Computed values

LuAgTe2 (P-421m), (101) surface, 7.7 Å film by r2SCAN -> electron affinity χ 3.80 eV
ordered ZnSe$_{0.25}$Te$_{0.75}$ (P$\bar{4}$3m), P$_{Se}$, 1/4 substitution by HSE06 (remark: doubtful) -> substitution energy E$_{sub}$ 2.14 eV
ZnRu$_{4}$Ti$_{5}$ (P4/mmm), V$_{Ru}^{×}$ (site 2 of 2), vs. pure elements, 40 atoms/cell by WC (remark: doubtful: it includes the strain energy of another functional's geometry) -> E$_{f}$ 3.24 eV
In$_{7}$N$_{2}$PAs$_{4}$ (Imm2), P$_{i}^{×}$, vs. pure elements, 28 atoms/cell by r2SCAN+rVV10 (remark: doubtful: it includes the strain energy of another functional's geometry) -> E$_{f}$ 0.42 eV
Sr2SnS3Se (Ama2) by LC-ωPBE -> calculated largest gap near E$_{F}$ 8.444 eV, calculated energy of the lowest unoccupied state relative to the highest occupied state 8.444 eV
Pd3CuO6 (R3) by HSE06 -> DOS within ~0.4 eV of E$_{F}$ 0.329 states/eV per atom
Al$_{9}$Ga$_{13}$In$_{2}$N$_{15}$P$_{9}$ (P31m), far configuration by OFR2 -> DOS within ~0.4 eV of E$_{F}$ 0.065 states/eV per atom
ordered CsRbTe$_{0.75}$Se$_{0.25}$ (I4mm) by r2SCAN -> ρ 3.448 g/cm^3, nearest-neighbor distance averaged over all atoms 3.646 Å, a-axis lattice constant 8.631 Å, unit cell dimension c 17.26 Å, mean interatomic distance between tellurium and its 8 nearest neighbouring atoms 3.775 Å, mean interatomic distance between selenium and its 8 nearest neighbouring atoms 3.635 Å
AlNi$_{2}$Mg(110) (P4/mmm), film thickness 4.1 Å by r2SCAN -> surface formation energy 1.60 J m-2
ilmenite-type LiNbO3 (R-3), Y substituting for Nb, 1 in 8 by PBEsol -> substitution energy E$_{sub}$ 2.82 eV
Al$_{2}$C(11$\bar{2}$0) (P6$_{3}$/mmc), film thickness 9.3 Å by r2SCAN -> nearest-neighbor distance averaged over all atoms 1.993 Å, film thickness measured between the outermost atomic centers 7.611 Å, shortest interatomic distance 1.897 Å
CaRbCl$_{3}$(11$\bar{2}$0) (R3c), film thickness 15.1 Å by r2SCAN -> electron affinity χ 1.84 eV